| crystal | symmetry | system | theory | remark | result |
|---|---|---|---|---|---|
| Ba<sub>2</sub>F<sub>6</sub>Mg | P-3m1 | neutral interstitial Li, 27-atom simulation cell | r²SCAN | doubtful | total magnetization of the cell 0.170 μB; maximum local spin moment 0.010 μB |
| Co<sub>2</sub>Ni<sub>3</sub>Pt<sub>2</sub> | R3m | - | EAM (force field) | - | frequency of the lowest Γ-point optical mode (negative values denote imaginary frequencies) 37.42 cm-1 |
| F<sub>5</sub>Fr<sub>2</sub>OV | I4mm | - | GGA-PBEsol | - | frequency of the lowest Γ-point optical mode (negative values denote imaginary frequencies) 43.21 cm-1 |
| CoPtNi2 | I-4m2 | (100) surface, 5.4 Å film | r²SCAN | - | electron work function 4.90 eV |
| NbO<sub>4</sub>Tl<sub>3</sub> | Imm2 | Tl-site Pb (3-fold site), 1-in-12 replacement | HSE | - | computed largest energy gap near the Fermi level 3.193 eV; computed E<sub>gap</sub> (HOMO-LUMO) 0.000 eV |
| La2Ni3PtSi2Ge2 | I212121 | - | HSE | - | density of states within about 0.4 eV of the Fermi energy 0.429 states/eV per atom; mixing energy relative to La<sub>2</sub>Ni<sub>3</sub>PtGe<sub>4</sub> and La<sub>2</sub>Ni<sub>3</sub>PtSi<sub>4</sub> in the P-4m2 structure 2.686 meV per atom |
| FeGe2 | P42/mnm | neutral C interstitial, 24-atom cell, Ge-rich | PET-OMat-S (machine-learned potential) | - | defect formation energy 2.51 eV |
| ZrIr2Si | Cmcm | (001) surface, 13.8 Å film | PET-MAD-S 1.6 (machine-learned potential) | - | E<sub>surf</sub> 2.94 J/m2 |
| iron monoboride | Cmcm | (100) slab, film thickness 4.2 Å | r²SCAN | - | density of states within about 0.2 eV of the Fermi energy 0.722 states/eV per atom; spin polarization near E<sub>F</sub> -42.45 %; maximum local spin moment 2.403 μB |
| ordered InGaS<sub>0.5</sub>Te<sub>2.5</sub> | Cm | - | HISS | - | computed E<sub>gap</sub> 0.92 eV |
| Ce1 Ge2 Rh2 (100) surface | I4/mmm, #139 | 6.2 Å thick layer | HSE | - | computed E<sub>gap</sub> 0.00 eV |
| ordered Sn<sub>0.75</sub>Ge<sub>0.25</sub>S<sub>0.75</sub>Se<sub>1.25</sub> | P3m1 | - | rVV10 | - | computed E<sub>gap</sub> (HOMO-LUMO) 0.057 eV |
| NbTe<sub>4</sub>W | Cm | nanosheet, 1L nanosheet | r2SCAN+D3(BJ) | - | ⟨d<sub>NN</sub>⟩ 2.741 Å; out-of-plane distance between the outermost atoms 3.803 Å; cell length a 3.594 Å; cell length b 6.234 Å |
| AgGaOS | I2<sub>1</sub>2<sub>1</sub>2<sub>1</sub> | - | r²SCAN | - | V/N 17.1 Å³/atom |
| AgAl<sub>3</sub>Cu<sub>3</sub> | R3m | (11-20) slab, film thickness 6.9 Å | DFT-LDA | - | density of states within about 0.2 eV of the Fermi energy 0.377 states/eV per atom |
| Ti3AlN2 | P63/mmc | neutral Al vacancy, 48-atom cell, from the pure elements | vdW-DF2 | doubtful: it includes the strain energy of another functional's geometry | defect formation energy 2.88 eV |